DFT results

Compound, Symmetry, Case, Theory, Remark, Highest-frequency Γ mode without LO–TO splitting [cm-1]
GaAl3BAs5, R3m, -, r²SCAN, without LO-TO splitting, 631
wurtzite BeS, -, -, PBEsol, without LO-TO splitting, 610
W2GaC, R3m, +1.2% biaxial strain parallel to (0001), HSE06, without LO-TO splitting, 670
ottemannite (Sn2S3), -, +1.5% strain applied along the [010] axis, HSE06, without LO-TO splitting, 326
CdLa3O, Pm-3m, -, SevenNet-l3i5 (machine-learned potential), without LO-TO splitting, 259
Hf3TiC2N2, Pmm2, -, MACE-MPA-0 (machine-learned potential), without LO-TO splitting, 616
ZrAg2, I4/mmm, -, PET-OMAD-S (machine-learned potential), without LO-TO splitting, 197
CdIn4P4Se, R3m, -, MACE-MPA-0 (machine-learned potential), without LO-TO splitting, 320